crystal & theory & remark & Ea from the adsorbed reactant [eV] \\
\hline
decomposition of surface-bound CH3C(O)2CHC(CH2)O to surface-bound CH3C(O)2CHC(CH)O and hydrogen adatom on Ru(10-15) & optB88-vdW//rev-vdW-DF2 & the same calculation in rev-vdW-DF2 missed its lab check & 1.21 \\
SiH2N(CH3)2(ads) → N(CH3)2(ads) + SiH2(ads) on Mo(321) & RPBE//rev-vdW-DF2 & - & 0.31 \\
reaction cyclo[C(CF3)CHC(CF3)OSiO]* → SiOC(CF3)(CHC(CF3)(O))* on Ir(211) & optB88-vdW//rev-vdW-DF2 & the same calculation in rev-vdW-DF2 missed its lab check & 0.59 \\